{"formula": "trigonal ScPd2InGa2", "sg": "P-3m1, trigonal", "xc": "DFT (r2SCAN)", "electronic density of states at the Fermi level N(E_F) [per eV per atom]": 0.47}
{"formula": "Fr2TaBr6", "sg": "Fm-3m", "xc": "r²SCAN+rVV10", "density-of-states mass of conduction electrons [mₑ]": 4.1, "effective DOS N_c (T = 300 K) [cm^-3]": 2.1e+20, "splitting between the lowest CB and the next like-spin CB [eV]": 0.00, "absolute energy difference between the majority- and minority-spin conduction band edges [eV]": 0.41, "effective mass (holes) [mₑ]": 6.4, "density of states effective mass of holes [mₑ]": 8.8}
{"formula": "rhombohedral YAu2Ga", "sg": "R-3m, rhombohedral", "xc": "DFT (r2SCAN)", "electronic density of states at the Fermi level N(E_F) [per eV per atom]": 0.38}
{"formula": "monoclinic CsTlSnSe3", "sg": "C2/m, monoclinic", "xc": "r²SCAN+rVV10", "hole effective mass along the a axis [mₑ]": 0.81, "hole mass along the b-axis [mₑ]": 1.6, "out-of-plane hole effective mass (⊥ ab) [mₑ]": 8.2}
{"formula": "BiRhO3", "sg": "Cmcm", "xc": "DFT (r2SCAN)", "avg. Bader charge (Bi) [e]": 1.92, "avg. Bader charge (Rh) [e]": 1.32, "avg. Bader charge (O) [e]": -1.08}
{"formula": "rhombohedral Tl2AgScCl6", "sg": "R-3, rhombohedral", "xc": "r²SCAN+rVV10", "distance to the convex hull [meV per atom]": 5, "cohesive energy per atom [eV per atom]": 3.65, "mass per unit volume [g cm⁻³]": 4.92, "energy of formation including the spin-orbit interaction [eV per atom]": -1.613}
{"formula": "tetragonal Cd4BeSe5", "sg": "I-4, tetragonal", "xc": "GW (G0W0 from r²SCAN)", "calculated VBM–CBM gap [eV]": 2.23}
{"formula": "orthorhombic La2Mg4AgAu", "sg": "Amm2, orthorhombic", "xc": "DFT (r2SCAN)", "elastic modulus c11 [GPa]": 68.4, "elastic modulus c12 [GPa]": 42.6, "elastic modulus c13 [GPa]": 30.8, "elastic modulus c22 [GPa]": 76.9, "elastic modulus c23 [GPa]": 43.6, "elastic modulus c33 [GPa]": 88.9}